Ba2 Bi1 Cu2 Sb1 [P-4m2] by r2SCAN+SOC -> V/N 30.1 Å³/atom
Au1 Cu7 Pt1 [Imm2] by r2SCAN -> a-axis length 2.723 Å, cell parameter along the b axis 7.902 Å, c-axis length 10.64 Å, ρ 12.14 g/cm^3, mean nearest-neighbor separation 2.535 Å, shortest Au–neighbor distance in the first coordination shell 2.641 Å
tetragonal perovskite BaTiO₃, +1.8% [100]/[001] shear strain by AK13 -> calculated smallest valence-to-conduction band gap at the same k-point 2.804 eV [measured: unstrained BaTiO3 (tetragonal, P4mm): smallest direct gap 3.05 eV (single crystal, 298 K, from k^2 extrapolation, optical absorption edge)]
Sb3 Sn1 [R-3m], -2% uniaxial deformation along [11-20] by LDA -> density of electronic states g(E) within roughly 0.2 eV on either side of the Fermi level 0.317 states/eV per atom
Pd4CuAgSn2 [P4/nmm] by PBEsol -> enthalpy of formation -0.42 eV per atom
Mg4CdHgSe6 [P1] by GW (G0W0 from r2SCAN) -> calculated smallest valence-to-conduction band gap at the same k-point 2.883 eV
Al6 Cu3 Ru1 [P3m1] by WC (remark: doubtful: it includes the strain energy of another functional's geometry) -> enthalpy of formation -0.31 eV per atom
Sc2Si4O11 [P-1], at 1.5 GPa by GW (G0W0 from HSE06) -> calculated smallest valence-to-conduction band gap at the same k-point 7.703 eV
AuAl8 [I4/mmm], +1.5% biaxial strain in the (100) plane by PBEsol -> V/N 16.5 Å³/atom
Cd1 Pb4 Te5 [C2/m], at 3 gigapascals by HSE06 -> calculated band gap 0.58 eV
Mg7Se5Te2 [R3m] by mBEEF -> calculated smallest valence-to-conduction band gap at the same k-point 2.602 eV
Ti4FeAl5 [P4/mmm] by MACE-MPA-0 (machine-learned potential) -> V/N 15.3 Å³/atom